Crystal  Symmetry  Method  Remark  Result
Ca$_{3}$Pd$_{8}$Au  R3m  DFT (r2SCAN)  metallic, and in good metals electrons carry most of the heat  bulk over shear modulus 2.81; longitudinal sound speed 4.25 km/s; transverse sound speed 2.09 km/s; mean sound speed 2.35 km/s; Debye temperature 266 K; minimum lattice thermal conductivity 0.68 W/(m K)
CrV2O6  C2  r2SCAN+U shifted to the HSE06 gap  -  refractive index at 589 nm (at 55° from a) 2.25; refractive index at 589 nm (at 34° from c) 2.36; refractive index at 589 nm (along b) 2.40